Simulation summary

1. NiTe, thin (101̄0)-oriented layer, about 10 Å thick: PBE density of states within about 0.2 eV of the Fermi energy 0.676 states/eV per atom
2. CoNiSi₄ (P4/nmm, no. 129), (100) face, 3.8 Å film: PBEsol density of states within about 0.2 eV of the Fermi energy 0.510 states/eV per atom
3. B1 LaAs, (110) face, 10.9 Å film: PBE density of states within about 0.2 eV of the Fermi energy 0.343 states/eV per atom
4. HfNbC₂ (R3̄m, no. 166), (101̄0) face, 5.5 Å film: r2SCAN density of states within about 0.2 eV of the Fermi energy 0.531 states/eV per atom
5. TaW₂ (Fmmm, no. 69), (001) face, 20.4 Å film: r2SCAN density of states within about 0.2 eV of the Fermi energy 0.543 states/eV per atom
6. TaCu (R3̄m, no. 166), (112̄0) face, 7.0 Å film: PBE density of states within about 0.2 eV of the Fermi energy 0.853 states/eV per atom
7. RuIrO4 (Cmmm), (010) surface, 6.3 Å film: r2SCAN density of states within about 0.2 eV of the Fermi energy 0.588 states/eV per atom
8. alpha-Ca, (110) face, 9.6 Å film: PBE density of states within about 0.2 eV of the Fermi energy 1.379 states/eV per atom